[TPSS] Rh3Ru in Pm-3m, on the lattice of Rh3Co: electronic density of states near the Fermi level (within about 0.2 eV) = 1.133 states/eV per atom, average vF = 5.417 10⁵ m/s
[DFT-LDA] Ge1 Si1 Sn1 in P-3m1, no. 164, +1.5% (0001) biaxial strain: electronic density of states near the Fermi level (within about 0.2 eV) = 0.050 states/eV per atom
[HSE03] lanthanum zinc silicide (La3Zn2Si) in P4/mmm, no. 123: electronic density of states near the Fermi level (within about 0.2 eV) = 0.935 states/eV per atom
[DFT-LDA] scandium rhodium silicide (ScRh2Si2) in I4/mmm, no. 139: electronic density of states near the Fermi level (within about 0.2 eV) = 0.415 states/eV per atom
[HSE06 hybrid DFT] SnS2 in I4/mmm: electronic density of states near the Fermi level (within about 0.2 eV) = 0.461 states/eV per atom
[r2SCAN-L] Cu-Au-In compound CuAuIn2 in P4/mmm, no. 123, at 10 GPa: electronic density of states near the Fermi level (within about 0.2 eV) = 0.281 states/eV per atom
[HSE06 hybrid DFT] V-Ir compound VIr in P21/m, no. 11, at the lattice parameters of NbIr: electronic density of states near the Fermi level (within about 0.2 eV) = 0.658 states/eV per atom, average vF = 4.147 10⁵ m/s
[DFT (PBEsol)] CuAu-type NbIr, -0.8% (110) biaxial strain: electronic density of states near the Fermi level (within about 0.2 eV) = 0.784 states/eV per atom, average vF = 6.291 10⁵ m/s, energy difference ΔE with respect to the unstrained lattice = 2.138 meV per atom, average in-plane stress (σxx + σyy)/2 (tensile > 0) = -2.640 GPa
[HSE06 hybrid DFT] LaRhP in P-6m2: electronic density of states near the Fermi level (within about 0.2 eV) = 0.452 states/eV per atom, average vF = 6.012 10⁵ m/s
[MS1] TaTiZnGa in I-4m2: electronic density of states near the Fermi level (within about 0.2 eV) = 0.551 states/eV per atom, average vF = 4.478 10⁵ m/s
[HSE06 hybrid DFT] PdCu3 in P63/mmc: electronic density of states near the Fermi level (within about 0.2 eV) = 0.240 states/eV per atom
[OFR2] Nb-Mo-Rh-Al compound NbMoRhAl in P4mm, no. 99: electronic density of states near the Fermi level (within about 0.2 eV) = 0.851 states/eV per atom, average vF = 2.898 10⁵ m/s
[DFT-LDA] scandium zirconium nitride (ScZr2N3) in Immm, no. 71: electronic density of states near the Fermi level (within about 0.2 eV) = 0.267 states/eV per atom
[v2-sregTM] SrCaAuCu in Amm2: electronic density of states near the Fermi level (within about 0.2 eV) = 0.569 states/eV per atom, average vF = 4.830 10⁵ m/s
[DFT-LDA] Ir-Rh-Al compound Ir2RhAl3 in Cmmm, no. 65, +1% (001) biaxial strain: electronic density of states near the Fermi level (within about 0.2 eV) = 0.364 states/eV per atom
[HSE06 hybrid DFT] Ag-Au-Al compound Ag3AuAl4 in P4/mmm, no. 123: electronic density of states near the Fermi level (within about 0.2 eV) = 0.220 states/eV per atom
[BEEF-vdW] L12 TiIr3 in Pm-3m: electronic density of states near the Fermi level (within about 0.2 eV) = 0.739 states/eV per atom, average vF = 4.530 10⁵ m/s
[r2SCAN+SOC] N1 O1 Zr3 in R-3, no. 148: electronic density of states near the Fermi level (within about 0.2 eV) = 0.459 states/eV per atom
[HSE06 hybrid DFT] SrYZn2Si2 in P-3m1: electronic density of states near the Fermi level (within about 0.2 eV) = 0.341 states/eV per atom
[DFT-LDA] Ti-Cu-Pd compound Ti3Cu2Pd in P4/mmm, no. 123: electronic density of states near the Fermi level (within about 0.2 eV) = 1.340 states/eV per atom
[DFT-LDA] nickel sulphide in F-43m, no. 216: electronic density of states near the Fermi level (within about 0.2 eV) = 0.910 states/eV per atom, average vF = 5.542 10⁵ m/s, total energy with respect to the R3m structure = 79.13 meV per atom
[HSE06 hybrid DFT] As2 Ga1 In3 N2 in P3m1, no. 156: electronic density of states near the Fermi level (within about 0.2 eV) = 0.078 states/eV per atom
[vdW-DF2] Ta-Pt-Zn compound TaPtZn2 in P4mm, no. 99: electronic density of states near the Fermi level (within about 0.2 eV) = 0.405 states/eV per atom, average vF = 4.612 10⁵ m/s
[M11-L] Zr-Al compound Zr2Al in I4/mcm, no. 140, [100] axis strained uniaxially by +1.5%: electronic density of states near the Fermi level (within about 0.2 eV) = 1.054 states/eV per atom